Compound & Symmetry & Functional & Remark & Highest Γ-point phonon frequency [cm^-1] \\
\hline
rhombohedral LiGeP & R3m & PBEsol & without LO-TO splitting & 367 \\